Calculated properties

At the r2SCAN level, Ba2SrTeO6 [R-3] shows a ΔHf of -2.56 eV atom⁻¹. According to r2SCAN, a disordered solid solution of Sc₀.₅Lu₁.₅O₃ [Ia-3, no. 206] has a ΔHf of -3.85 eV atom⁻¹. According to r2SCAN+rVV10, rhombohedral gallium monosulfide [R-3m, no. 166] has a ΔHf of -0.77 eV atom⁻¹. Experiment gives GaS (P63/mmc) a formation enthalpy of -209.2 kJ/mol (298.15 K). According to r2SCAN+rVV10, β′-diarsenic tritelluride has a ΔHf of 0.01 eV atom⁻¹. Experiment gives As2Te3 (monoclinic, C2/m) a formation enthalpy of -37.7 kJ/mol (298.15 K). At the r2SCAN+U level, a disordered solid solution of Sr₃V₀.₅Ru₁.₅O₇ [I4/mmm, no. 139] shows a ΔHf of -2.48 eV atom⁻¹. According to r2SCAN+rVV10, a random alloy of AlSb0.491P0.509 [F-43m] has a ΔHf of -0.43 eV atom⁻¹. According to r2SCAN, orthorhombic lanthanum lutetium oxide has a ΔHf of -3.78 eV atom⁻¹. According to r2SCAN+U, CaV2O5 [Pmmn] has a ΔHf of -2.81 eV atom⁻¹. According to r2SCAN, a disordered solid solution of CuAl₀.₆₄₃B₀.₃₅₇Se₂ [I-42d, no. 122] has a ΔHf of -0.53 eV atom⁻¹. According to r2SCAN, monoclinic sodium platinum titanium oxide (Na₄Pt₃TiO₈) [C2/m, no. 12] has a ΔHf of -1.57 eV atom⁻¹. According to r2SCAN+U, a disordered solid solution of Sr₀.₈₇₅Ca₀.₁₂₅V₃O₇ [Pnma, no. 62] has a ΔHf of -2.71 eV atom⁻¹. According to r2SCAN+rVV10, a disordered solid solution of Pb₀.₂₅Mn₀.₇₅Se [Fm-3m, no. 225] has a ΔHf of -0.79 eV atom⁻¹. At the r2SCAN+rVV10 level, GaAlTeS [P3m1] shows a ΔHf of -0.64 eV atom⁻¹. At the r2SCAN level, a disordered solid solution of Ag₁.₄₆₇Cu₀.₅₃₃ZnSnS₄ [I-42m, no. 121] shows a ΔHf of -0.49 eV atom⁻¹. At the r2SCAN+rVV10 level, monoclinic niobium sulfide (Nb₇S₁₂) [C2/m, no. 12] shows a ΔHf of -1.30 eV atom⁻¹. According to r2SCAN+rVV10, rhombohedral Pb₂SeBr₂ [R-3m, no. 166] has a ΔHf of -0.87 eV atom⁻¹. At the r2SCAN+rVV10 level, trigonal GeAs₄Te₇ [P-3m1, no. 164] shows a ΔHf of 0.00 eV atom⁻¹. At the r2SCAN+rVV10 level, monoclinic tin tantalum selenide (SnTaSe₄) [C2/m, no. 12] shows a ΔHf of -0.65 eV atom⁻¹. At the r2SCAN level, a disordered solid solution of Y₀.₂₀₈In₁.₇₉₂O₃ [Ia-3, no. 206] shows a ΔHf of -2.05 eV atom⁻¹. According to r2SCAN, rhombohedral SrZr₄(PO₄)₆ [R-3, no. 148] has a ΔHf of -3.03 eV atom⁻¹. At the r2SCAN level, hexagonal strontium platinum arsenide (SrPtAs) [P6₃/mmc, no. 194] shows a ΔHf of -1.15 eV atom⁻¹. According to r2SCAN, cubic Zr2C [Fd-3m] has a ΔHf of -0.74 eV atom⁻¹. At the r2SCAN level, a disordered solid solution of B₀.₉₃₃In₀.₀₆₇P [P6₃mc, no. 186] shows a ΔHf of -0.34 eV atom⁻¹. At the r2SCAN+rVV10 level, a disordered solid solution of Hg₀.₈₆₇Pd₀.₁₃₃Se [F-43m, no. 216] shows a ΔHf of -0.17 eV atom⁻¹.